Simulation summary

Task: estimate the r2SCAN result for tetragonal AgMg2Pd2Sc5 in P4/mbm.
Answer: cell volume per atom 21.6 Å3/atom